Computed values

substitutional Mg on an In site near the amorphous HfO2/amorphous In3GaZn2O8 interface (interface 2, depth 1.1 Å into a-In3GaZn2O8, 6 oxygen neighbors) was studied in HSE06 (remark: one site in one model; the glass itself may hold the carrier; involves a charge at which the stack's own anions bond to each other; not converged with the cell's size; this method missed its lab check), where its trap energy ET − EV for the +1/-1 transition, with respect to the a-In3GaZn2O8 valence band equals 1.39 eV, its trap level (+1/-1) below EC of a-In3GaZn2O8 equals 0.88 eV, its trap energy ET − EV for the +1/-1 transition, with respect to the a-HfO2 valence band equals 1.39 eV and its trap level (+1/-1) below EC of a-HfO2 equals 4.16 eV. Within r2SCAN, oxygen interstitial close to the amorphous Al2O3/amorphous In3GaZn2O8 interface (at a depth of 5.6 Å in amorphous Al2O3 from interface 1, bonded to 1 Al + 1 O for q = 0 and to 3 Al for q = -2) (remark: one site in one model; the same calculation in HSE06 missed its lab check) is found to have a trap energy ET − EV for the 0/-2 transition, with respect to the a-In3GaZn2O8 valence band of 1.04 eV.